defect chalcopyrite zinc gallium selenide by DFT-PBE => net magnetization 0.00 Bohr magnetons per atom